| Crystal | Symmetry | System | Method | Work function φ [eV] |
|---|---|---|---|---|
| MnNiSn | Cmcm | (001) surface | r2SCAN | 3.85 |
| hexagonal BaPd5(20-21) surface | P6/mmm, hexagonal | - | r2SCAN | 3.72 |